MnPd (P4/mmm) by LDA (remark: not the ground state) -> net moment 2.14 μB per atom
BaAgF₅ (010) (P1̄), 13.5 Å film by HISS (remark: doubtful: it includes the strain energy of another functional's geometry) -> surface energy 0.37 J/m²
rock-salt InAs (110) (Fm3̄m), 4.0 Å film by r2SCAN -> surface energy 0.46 J/m² [observed: InAs (F-43m): surface energy = 0.43 J/m² (single crystal, (110) face, indentation)]
SrCO₃ (110) (Ama2), 10.7 Å film by r2SCAN -> mean distance to the nearest neighbour 1.525 Å, distance between the film's outermost nuclei 9.736 Å, shortest distance between two atoms 1.262 Å